[r2SCAN meta-GGA] La2Sb on GaAs(001): interface energy = -1.17 J/m²
[r2SCAN meta-GGA] AuIn2–AlN(10-10) interface: interface energy = 2.04 J/m²